formula	space group	case	theory	remark	binding energy ((Sc_Hf-Sr_Hf) (q = 0) from Sc_Hf (q = -1) + Sr_Hf (q = +1), isolated defects minus complex) [eV]
monoclinic HfO2	P21/c	Sc on Hf's site next to Sr on Hf's site	r2SCAN	the host may rearrange around Sc_Hf–Sr_Hf(0); the host may rearrange around Sr_Hf(+1)	0.91